According to DFT-r2SCAN, the recoil ejection of SiCl3 from the surface of α-quartz SiO2(0001) with 9.7 geminal silanols per nm², then modified (OH replaced by Cl: 9.7 per nm²) (kick along the outward normal to the group SiCl3 as a whole, which has 1 Si-O bond to the surface and whose Si lies 1.94 Å below the highest atom, 1.44 nm² cell at 0 K) has a d(Si–O) for the bond to the surface before the kick of 1.60 Å, a mean silicon-chlorine bond length within the group before the kick of 2.01 Å, an initial net Bader charge of the group of 0.80 e, an initial Bader charge of the Si recoil atom of 2.99 e and a pre-recoil average Bader net charge of the oxygen atoms bonded to it of -1.62 e.